Computed values

Task: estimate the r2SCAN+rVV10 result for the (001) surface of Bi4As3S in Pm (ending in Bi over AsS).
Answer: electron work function 3.7 eV

Q: What does DFT-r2SCAN give for tetragonal Sn₄Cu₂TiHf(101) in P4mm, tetragonal (outermost layer Sn, subsurface CuSn)?
A: The electron work function is 4.7 eV.

Q: What does DFT-r2SCAN give for tetragonal PdCaBN(100) in P4/nmm, tetragonal (outermost layer PdCaBN, subsurface PdCaBN)?
A: The electron work function is 3.2 eV.

Q: What does r2SCAN+rVV10 give for monoclinic Sb₂AsSe(001) in Cm, monoclinic (outermost layer Se, subsurface Sb)?
A: The electron work function is 4.4 eV.

Task: estimate the DFT-r2SCAN result for cubic FeCo₃S₄(100) in P4̄3m, cubic (outermost layer half a layer of Co, subsurface 2 S).
Answer: electron work function 5.1 eV

Task: estimate the DFT-r2SCAN result for orthorhombic CoErSi(001) in Pnma, orthorhombic (outermost layer Er, subsurface Si).
Answer: electron work function 2.9 eV

Task: estimate the DFT-r2SCAN result for monoclinic Al₆CoFe₅(011) in P2/m, monoclinic (outermost layer Fe, subsurface Al and Fe).
Answer: electron work function 4.0 eV

Q: What does DFT-r2SCAN give for tetragonal Pd₂LaO₄(211) in I4₁/a, tetragonal (outermost layer O, subsurface O and LaO)?
A: The electron work function is 4.8 eV.

Q: What does DFT-r2SCAN give for eta-Co₂Mo₄C(110) (outermost layer Mo₃Co₂C, subsurface Co)?
A: The electron work function is 4.2 eV.

Task: estimate the DFT-r2SCAN result for hexagonal InCuEr(101̄0) in P6̄2m, hexagonal (outermost layer half a layer of InCuEr, subsurface In).
Answer: electron work function 4.0 eV

Q: What does DFT-r2SCAN give for tetragonal Ir₂ThSi₂(001) in P4/nmm, tetragonal (outermost layer Th, subsurface Ir)?
A: The electron work function is 2.9 eV.

Q: What does DFT-r2SCAN give for the (110) surface of Mn2Fe21B6 in Fm-3m (ending in Fe over 4 Fe)?
A: The electron work function is 4.2 eV.